First-principles data

1. W_Co substitution at the Σ11 (113)[1-10] STGB in CaF2-type CoSi2, 1.07 solute atoms per nm²: RPBE (remark: not checked against measurements) segregation energy from the same sort of site in bulk CoSi2 (negative if bound) at the most stable site -1.65 eV